Computed values

Calculations on S on O's site next to Ta on Hf's site in monoclinic HfO2 (space group P21/c) (charge -1, spin 1, on the O site with 3 Hf at a mean 2.08 Å, about C1 symmetry, nucleus: Hf with 7 O at 2.06 to 2.25 Å, 3.32 Å from the atom with the most spin) with HSE06 yield a net spin on the atom (in its Voronoi cell) of 0.017 electrons and a net d spin on the atom (in its PAW sphere) of 0.015 electrons.

With binary-encounter-Bethe (BEB) theory on G0W0 levels//ωB97X-D3(BJ), we obtain for gaseous MnEt(CO)4 (name: tetracarbonyl(ethyl)manganese) (remark: not checked against measurements) a peak total electron-impact ionization cross section of 22.2 Å² and an electron energy at the peak of the ionization cross section of 89 eV.

Calculations on a struck Al lattice atom in aluminum trifluoride (α-AlF3 structure, bonded to 6 F, 176-atom cell at 0 K, kicked about 3° off [0001], 52° from pointing at a bonded neighbour, on a line that passes 1.4 Å from the F atom 1.1 Å ahead, one trajectory after a recoil of 9.09 eV) with r2SCAN molecular dynamics yield a potential energy over the perfect crystal's (at 35.54 fs) of 6.82 eV, a potential energy over the perfect crystal's (at 55.97 fs) of 7.48 eV, a potential energy over the perfect crystal's (at 80.49 fs) of 7.57 eV, a potential energy over the perfect crystal's (at 121.35 fs) of 6.83 eV and a potential energy over the perfect crystal's (at 182.65 fs) of 6.81 eV.

Calculations on the first transition state in the aqueous oxidation of the Si-C bond of SiF3-CH2SiH3 (a cluster model of SiC or SiCO) by H2O2 (3 further explicit waters, etchant at 1 mol/L, multistep oxidation; at this point: Si-O forms and H transfer) with B3LYP-D4/C-PCM yield a Si-C distance (bond to the leaving group) of 1.852 Å, a magnitude of the imaginary frequency of 212 cm-1, a Si-O distance (forming bond) of 1.878 Å and an angle between the forming bond and the bond to the leaving group of 93 degrees.